First-principles data

Q: What does PBEsol give for LiScO2 (space group R-3m, #166) (remark: doubtful)?
A: The electron effective mass m* is 0.96 m0.

Q: What does vdW-DF2 give for CuSbCl4 (space group P2/m, #10)?
A: The electron effective mass m* is 0.67 m0.

Q: What does mBJ give for ScAgSe2 (space group R3m, #160)?
A: The electron effective mass m* is 0.76 m0.

Task: estimate the rSCAN result for ordered MgS0.5Se0.5 (space group R3m, #160).
Answer: electron effective mass m* 0.25 m0

Task: estimate the PBEsol result for K4AgAuSbAs (space group Cm, #8) (biaxially strained by +1.5% in the (001) plane).
Answer: electron effective mass m* 0.32 m0

Task: estimate the AM05 result for Y2ScAlO6 (space group P-6m2, #187).
Answer: electron effective mass m* 0.90 m0

Task: estimate the r2SCAN+rVV10 result for RbVCrO6 (space group Imma) (at 4 GPa).
Answer: electron effective mass m* 0.48 m0

Q: What does r2SCAN+D4 give for Na2SiO3 (space group Cmc2_1, #36) (biaxially strained by -1% in the (010) plane)?
A: The electron effective mass m* is 0.47 m0.

Q: What does LDA+U give for a sheet of CdZnCl4?
A: The electron effective mass m* is 0.41 m0.

Task: estimate the AM05 result for an ultrathin sheet of ordered Cd0.75Zn0.25Br2 (in the Cd3ZnCl8 lattice) (remark: doubtful).
Answer: electron effective mass m* 0.46 m0

Task: estimate the RPBE result for Cs2Pt3S2Se2 (space group Fmm2, #42) (remark: doubtful).
Answer: electron effective mass m* 1.05 m0

Task: estimate the PBE result for Sc4InN5 (space group R-3m).
Answer: electron effective mass m* 0.39 m0